{"formula": "aqueous-phase [Ce(C6H4O2)2(H2O)4]−", "case": "dodecahedral, doublet, ligand bound by 4 phenolic O; ligand, in any protonation state: catecholate", "xc": "B3LYP-D4/C-PCM with 12 explicit outer waters", "mean bond length from Ce to the ligand's phenolic O [Å]": 2.458, "average Ce–OH₂ bond length [Å]": 2.700, "number of H-bonds donated by the solute to the outer waters": 7, "number of hydrogen bonds accepted from outer-sphere water molecules": 10}